{"formula": "(41-52) twin–matrix interface in MoP (structure type WC)", "xc": "DFT (r2SCAN)", "minimum Mo-Mo internuclear distance [angstrom]": 2.64, "smallest distance between an molybdenum atom and any phosphorus atom [angstrom]": 2.35, "minimum P-P internuclear distance [angstrom]": 2.19}